Calculated properties

bare TiN(100) slab, reaction [C4H7O]* + Mo(CO)6 → [C4H7O]Mo(CO)5* + CO at a full inhibitor layer of butanal (bound by butanal → C4H7O* + ½ H2; 5.6 per nm²), supercell area of 1.78 nm²
functional: optB88-vdW//r2SCAN+rVV10
remark: not checked against measurements; an unconfirmed saddle
energy of the transition state with respect to the separated reactants: 1.98 eV
activation energy Ea referenced to the adsorbed state: 2.72 eV

clean (110) facet of Mo, reaction Hf(MeCp)2Me2 → HfC12H13* + H* + CH3* + CH3* (in which further bonds part too; Hf(MeCp)2Me2 = dimethylbis(methylcyclopentadienyl)hafnium), 1.12 nm² surface unit cell, gas-phase pressure of 10 Pa
functional: transition-state theory on r2SCAN+rVV10
remark: this method missed its lab check on sticking probabilities; a higher saddle may lie on the way; crowded by its periodic images; other bonds change too
lg(k_rev/s⁻¹), T = 250 °C: -3.4
log10 of the reactive uptake coefficient at 250 °C: 0.0

bare Cu(111), reaction [C6H6N]* + Ir(MeCp)(chd) → MeCp* + [C6H6N]Ir(chd) (Ir(MeCp)(chd) = (1,3-cyclohexadiene)(methylcyclopentadienyl)iridium) at a full inhibitor layer of aniline (bound by aniline → C6H6N* + ½ H2; 5.4 per nm²), less one molecule per cell,, 1.48 nm² cell, gas at 10 Pa
functional: transition-state theory on r2SCAN+rVV10
remark: not checked against measurements; an inhibitor lifts off the surface, over an unknown barrier; from a constrained structure, not a true saddle; includes a rearrangement of the surface; the products lie above the transition state; the top may be a constrained point on the way into the layer; with estimated vibrations
Arrhenius activation energy of the reaction from the adsorbed state at 250 °C: 2.48 eV
log₁₀ of the Arrhenius prefactor for the surface reaction starting from the adsorbed state, in s⁻¹, at 250 °C: 13.8
log10 of the rate constant from the adsorbed state in s⁻¹ at 250 °C: -10.1
lg(k_rev/s⁻¹), T = 250 °C: 4.6
log10 of the reactive uptake coefficient at 250 °C: -24.0

amorphous SiO2 with 4.1 OH per nm², Mo(CO)6 adsorbed on a full inhibitor layer of octylphosphonic acid (bound by OctPO3H2 + OH* → PC8H18O3* + H2O; 4.1 per nm²), 1.45 nm² cell
functional: ωB97M-V//r2SCAN+rVV10
remark: not checked against measurements; one patch of a glass that a learned potential made; the slab has a lower form
energy change on adsorption of the intact molecule (negative if bound): -0.56 eV

clean (110) facet of W, reaction [C4H9S]* + MoO2Br2 → Br* + [C4H9S]MoO2Br at a full inhibitor layer of butanethiol (bound by BuSH → C4H9S* + ½ H2; 6.1 per nm²), supercell area of 1.48 nm²
functional: r2SCAN+rVV10
remark: not checked against measurements; from a constrained structure, not a true saddle; the top may be a constrained point on the way into the layer
energy of the transition state with respect to the separated reactants: 1.99 eV

amorphous HfO2 surface with an OH density of 6.7 nm⁻², trimethylindium adsorbed on a full inhibitor layer of butanethiol (bound by BuSH + OH* → C4H9S* + H2O; 3.3 per nm²), supercell area of 1.19 nm²
functional: transition-state theory on r2SCAN+rVV10
remark: not checked against measurements; one patch of a glass that a learned potential made; with estimated vibrations
Arrhenius desorption activation energy of the intact molecule at 250 °C: 0.94 eV
log10 of the desorption prefactor of the molecularly adsorbed species in s⁻¹ at 250 °C: 19.0
log10 of the rate coefficient for molecular desorption in s⁻¹ at 150 °C: 7.8
log10 of the rate coefficient for molecular desorption in s⁻¹ at 250 °C: 10.0
log10 of the rate coefficient for molecular desorption in s⁻¹ at 350 °C: 11.4

(2×1)-reconstructed Si(100) with each dimer capped by one NH2 and one H (NH2 groups all on the same side of the row), MoCl5 adsorbed on a full inhibitor layer of butanethiol (bound by BuSH + NH2* → C4H9S* + NH3; 3.4 per nm²), 1.18 nm² surface unit cell, gas-phase pressure of 10 Pa
functional: transition-state theory on rev-vdW-DF2//r2SCAN+rVV10
remark: not checked against measurements; with estimated vibrations
log10 θeq of the intact molecule at 400 °C, neglecting reactions: -8.9

bare Ru(0001), reaction [C8H17S]* + Ru(tmm)(CO)3 → [C8H17S]Ru(tmm)(CO)2* + CO (Ru(tmm)(CO)3 = tricarbonyl(trimethylenemethane)ruthenium) at a full inhibitor layer of 1-octanethiol (bound by OctSH → C8H17S* + ½ H2; 5.7 per nm²), 1.57 nm² cell, gas at 10 Pa
functional: transition-state theory on r2SCAN+rVV10
remark: not checked against measurements; from a constrained structure, not a true saddle; with estimated vibrations
Arrhenius activation energy of the reaction from the adsorbed state at 250 °C: 3.25 eV
log₁₀ of the Arrhenius prefactor for the surface reaction starting from the adsorbed state, in s⁻¹, at 250 °C: 12.5
log10 of the rate constant from the adsorbed state in s⁻¹ at 250 °C: -18.9
log10 of the reactive uptake coefficient at 250 °C: -34.5

a-WO3 surface (4.1 OH nm⁻²) representing the native oxide of tungsten, reaction C6H11O* + H* → C6H12O at a full inhibitor layer of 3-hexyne (bound by hexyne + H* → C6H11*; 2.7 per nm²), supercell area of 1.46 nm²
functional: transition-state theory on r2SCAN+rVV10
remark: this method missed its lab check on layers' densities and losses; one patch of a glass that a learned potential made; the loss may only thin the layer
log₁₀ of the net reaction rate per surface site (s⁻¹) at 150 °C, side reactions ignored: -8.2
log₁₀ of the net reaction rate per surface site (s⁻¹) at 250 °C, side reactions ignored: -4.2
log₁₀ of the net reaction rate per surface site (s⁻¹) at 350 °C, side reactions ignored: -1.5
log₁₀ of the net reaction rate per surface site (s⁻¹) at 450 °C, side reactions ignored: 0.4

clean (111) facet of Pt, reaction HfCp(NMe2)3 → Hf(C5H5)(NMe2)2* + NMe2* (HfCp(NMe2)3 = (cyclopentadienyl)tris(dimethylamido)hafnium), supercell area of 1.07 nm²
functional: optB88-vdW//r2SCAN+rVV10
remark: r2SCAN+rVV10 missed its lab check on barriers; crowded by its periodic images; its electronic state is in doubt; other bonds change too; the saddle covers only part of the step; the saddle may be that of another motion
activation energy Ea referenced to the adsorbed state: 0.44 eV
energy of the transition state with respect to the separated reactants: -2.25 eV